Simulation summary

r2SCAN+DMFT on the frontier bands at 600 K predicts that MoAsO₄ (space group P2₁/c) has a z component of the instantaneous local moment in frontier-band DMFT of 1 Bohr magnetons.